{"compound": "cubic TiCu3", "space_group": "Pm-3m, #221", "method": "SevenNet-0 (machine-learned potential)", "G_Hill [GPa]": 20.24, "polycrystalline Young's modulus (Hill) [GPa]": 56.27, "C11 [GPa]": 113.1, "C12 [GPa]": 71.97, "C44 [GPa]": 20.03, "Poisson's ratio (Hill)": 0.391}